rev-vdW-DF2 predicts that adsorbed NH3 on Rh(111) (cyclopentadienyl precoverage 1.9 nm⁻²) (in-plane cell area 1.57 nm²) has a shortest bond from adsorbate N to surface Rh of 2.14 Å and a N-H bond length within the adsorbate of 1.02 Å.

transition-state theory on optB88-vdW//r²SCAN+rVV10 predicts that the reaction O-H* + Zr(NMe2)4 → O-Zr(NMe2)3* + HNMe2 (Zr(NMe2)4 = tetrakis(dimethylamido)zirconium) on SiOCH model surface of methylated a-SiO2 (2.8 Si-CH3/nm², 1.4 OH/nm²) (surface cell area 1.45 nm², p = 10 Pa) (remark: r2SCAN+rVV10 missed its lab check on sticking probabilities; an upper limit; no saddle was found; one patch of a glass that a learned potential made; the slab may have a lower form) has a log10 of the reaction probability per collision (250 °C) of 0.0.

ωB97X-D3(BJ) gives an intermediate of the gas-phase ligand exchange Al(CH3)3 + BH3 → AlH(CH3)2 + BH2CH3 (singlet, with both the old and the new bonds) an entropy at 298 K and 1 bar relative to the separated reactants of -154.7 J/(mol K), a Al-B distance (additional bond between the two reactants) of 2.19 Å, a Al-B Mayer bond order (additional bond between the two reactants) of 0.30 and a total Hirshfeld charge on the first reactant's atoms of 0.23 e.

r²SCAN+rVV10 gives the reaction Ga(C2H5)3(g) + H* → Ga(C2H5)2* + C2H6(g) (exchange with a surface group; the molecule's C atom bonds to the surface group's H atom, and the rest of the molecule stays on the surface) at a surface P atom on H-covered InP(001)-2×2 (one H on each dimer, 1.39 nm² cell) (remark: not checked against measurements; includes a rearrangement after desorption) a desorption energy of the gaseous product of -0.14 eV.

r²SCAN ΔSCF gives a Zn atom (neighbours O at 1.96, 2.00 and 2.00 Å; H at 1.69 and 2.07 Å; nearest metal Ga at 2.94 Å; 1.69 Å from the defect) at an O vacancy holding two H (charge 0; as two H on metals; the missing O was bonded to 1 In, 1 Ga and 2 Zn; nearest metals Zn at 1.7 Å, Ga at 1.9 Å, Zn at 2.3 Å, In at 2.4 Å and Zn at 3.5 Å) in a-In–Ga–Zn–O with cation ratio In:Ga:Zn = 1:3:2 (remark: not checked against measurements; a learned potential made the glass) a core-level Zn 2p binding-energy shift (relative to its element's mean in the defect-free film) of -0.03 eV.

rev-vdW-DF2//r²SCAN+rVV10 gives the reaction N-H* + Ru(tmm)(CO)3 → N-Ru(CO)3(tmm·H)* (Ru(tmm)(CO)3 = tricarbonyl(trimethylenemethane)ruthenium) at a full inhibitor layer of butyltrihydroxysilane (bound by Si(nBu)(OH)3 + NH2* → SiC4H11O3* + NH3; 3.4 per nm²) on amorphous Si3N4 with 4.3×10¹⁴ cm⁻² NH2 and 4.3×10¹⁴ cm⁻² NH (A = 1.16 nm² per cell) (remark: not checked against measurements; from a constrained structure, not a true saddle; its edge-sharing tetrahedra may be unusually reactive; one patch of a glass that a learned potential made; the slab has a lower form) a transition-state energy (relative to the separated reactants) of 4.11 eV, an activation barrier (from the adsorbed state) of 4.58 eV and a shift of the transition-state energy by the inhibitor (inhibited less uninhibited surface, each at its best site) of 3.73 eV.

optB88-vdW//rev-vdW-DF2 predicts that the reaction CH3CCH* → CH3CC* + H* on Ni(111) (remark: the same calculation in rev-vdW-DF2 missed its lab check) has an activation barrier from the adsorbed reactant of 1.08 eV and an energy of the transition state relative to the gas-phase reactant of -1.47 eV.

DFT (LDA) gives Si-doped wurtzite Al0.75Sc0.25N with Si on 6.25% of cation sites and charge-compensating vacancies on 2.08% of cation sites ((0001) layer biaxially strained by +3%, one quasi-random Al32Sc12Si3N48 structure, one polar domain) (remark: the same calculation in r2SCAN+rVV10 missed its lab check; functionals disagree widely) a piezoelectric constant d33,f of a clamped film (along its normal) of 33.88 pm/V.